## P₂ScZr in R3̄m, +1.2% uniaxial strain parallel to [0001]
SG4 results
density of states within about 0.2 eV of the Fermi energy: 0.378 states/eV per atom
Fermi-surface average of vF: 6.290 10⁵ m/s
E_strain: 0.987 meV/atom
uniaxial stress σ (positive in tension): 1.578 GPa

## O₄Sc₅Se in R3̄m
PBEsol results
density of states within about 0.2 eV of the Fermi energy: 0.484 states/eV per atom
modulus of rigidity (Hill average): 90.35 GPa
Hill-averaged Young's modulus: 227.8 GPa
second-order elastic constant C11: 277.6 GPa
second-order elastic constant C12: 88.60 GPa
second-order elastic constant C13: 110.3 GPa